Calculated properties

(011)-oriented AgPdRhO₄ surface (Imma), top layer a half layer of Pd, then Ag, from the bulk band edges | r2SCAN meta-GGA | ionization energy: 4.61 eV
spinel MnRh₂O₄ | r2SCAN+U | shortest Rh–O distance: 2.05 Å | shortest Mn–O distance: 2.06 Å
BaTi₆O₁₃ (barium hexatitanate) (P-1), (100) face, top layer O, then O and TiO, from the bulk band edges | r2SCAN meta-GGA | ionization energy: 7.41 eV
RbLi6(BO3)2F (Pnma), (100) surface, ending in Li4O2 over F, from the bulk band edges | r2SCAN meta-GGA | electron affinity: -0.38 eV
RbH₂PO₂ (rubidium hypophosphite) (Pnma), (100) face, top layer H, then RbPO₂, from the bulk band edges | HSE06 hybrid DFT | ionization energy: 6.84 eV
SrZn2As2 (P-3m1), Fe on Zn's site | r2SCAN with HSE06 band edges | unpaired-electron count n_unp at a net charge of +1: 5 | unpaired-electron count n_unp at a net charge of 0: 4 | unpaired-electron count n_unp at a net charge of -1: 3
Ca₈AsP₃I₄ (R-3m), antisite As on the P sublattice | r2SCAN+rVV10 with HSE06 band edges | charge-state transition level (0/+) referenced to the VBM: 0.19 eV | donor ionization energy (0/+): 2.07 eV
Na₄FeO₄ (sodium ferrate(IV)) (P-1), (001) face, top layer Na, then O, from the bulk band edges | r2SCAN+U | electron affinity: 2.81 eV
Sc4C3 (I-43d), self-trapped hole | r2SCAN meta-GGA (remark: no self-trapped carrier was found) | self-trapping energy: 0.00 eV
CaMgP2O7 (P-1), (001) surface, ending in 2 O over O | r2SCAN meta-GGA | surface energy γ: 0.48 J/m^2
SrHf4(AsO4)6 (R-3), (10-14) surface, ending in O over Hf2O2, from the bulk band edges | r2SCAN meta-GGA | electron affinity: 2.62 eV
HfPdSb (Pnma), Cu at infinite dilution | r2SCAN meta-GGA (remark: it replaces Sb; with a chemical potential of -0.64 eV for the replaced atom) | heat of solution with respect to the pure elemental solute: -0.26 eV